Calculated properties

r2SCAN + T-matrix and Boltzmann transport predicts that substitutional titanium on the carbon site in 4H-carborundum [P6_3mc, hexagonal] (4H, hexagonal C site, q=+1, 1 unpaired e⁻, Ti in a vacancy–interstitial-like position, 1·10²⁰ defects per cm³, free-carrier scattering neglected) (remark: this method missed its lab check on dopants that give free carriers; the defect's scattering is probably a little low; leaves out scattering by the defect's spin or reorientation) has an average rate of phonon scattering by defects at 2 THz from bond-stiffness changes alone of 0.45 ns⁻¹, an average rate of phonon scattering by defects at 3 THz from bond-stiffness changes alone of 2.6 ns⁻¹, an average rate of phonon scattering by defects at 4 THz from bond-stiffness changes alone of 11 ns⁻¹, an average rate of phonon scattering by defects at 6 THz from bond-stiffness changes alone of 150 ns⁻¹, an average rate of phonon scattering by defects at 8 THz from bond-stiffness changes alone of 190 ns⁻¹ and an average rate of phonon scattering by defects at 12 THz from bond-stiffness changes alone of 180 ns⁻¹.
r2SCAN + T-matrix and Boltzmann transport gives substitutional phosphorus on the silicon site in beta-trisilicon tetranitride (q = -3, P relaxed off-site to a vacancy–interstitial-like geometry, no electron–phonon scattering, defect density 1e20 cm⁻³) (remark: this method missed its lab check on dopants that give free carriers; the defect's scattering is probably a little low; this method makes the pure crystal's conductivity far too high) an average rate of phonon scattering by defects at 2 THz from bond-stiffness changes alone of 0.84 ns⁻¹, an average rate of phonon scattering by defects at 3 THz from bond-stiffness changes alone of 9.1 ns⁻¹, an average rate of phonon scattering by defects at 4 THz from bond-stiffness changes alone of 21 ns⁻¹, an average rate of phonon scattering by defects at 6 THz from bond-stiffness changes alone of 200 ns⁻¹, an average rate of phonon scattering by defects at 8 THz from bond-stiffness changes alone of 210 ns⁻¹ and an average rate of phonon scattering by defects at 12 THz from bond-stiffness changes alone of 210 ns⁻¹.